Simulation summary

HgIn intermetallic (R-3m, No. 166), (11-20)-oriented surface, film 5.6 angstroms in thickness / GGA-PBE / N(E) within ~0.2 eV of E$_{F}$: 0.524 states/eV per atom